* the aqueous oxidation of the Si-H bond of SiF3-H by HO2⁻, 3 further explicit waters, etchant at 1 mol/L, multistep oxidation: PBE0-D3(BJ)/SMD//B3LYP-D4 (remark: this method missed its lab check) Δ‡G at 25 °C (greatest increase from the reactants or any preceding local minimum, counting those off the path) 64.5 kJ mol⁻¹, log10 k (Eyring, per bond, k in s⁻¹, 25 °C, 1 M etchant) 1.5
* Si(100)-(2×1), with one F on each dimer atom, etch step F2(g) → F (on a further Si and a further Si) + F (on the site's neighbour Si), with the surface's Si-Si parted (the first reaction of F2 near the C-Si back bond of (*Si)2(*SiF)CF; C in place of the reacting Si atom), 1.18 nm² cell: transition-state theory on HSE06-D3(BJ)//r²SCAN+rVV10 (remark: r2SCAN+rVV10 missed its lab check on barriers; another bond may react more easily) common logarithm of the rate in s⁻¹ per empty site for crossing the barrier from the gas at 1 Torr and 25 °C 0.0, common logarithm of the rate in s⁻¹ per empty site for crossing the barrier from the gas at 1 Torr and 250 °C 1.4, common logarithm of the rate in s⁻¹ per empty site for crossing the barrier from the gas at 1 Torr and 600 °C 2.3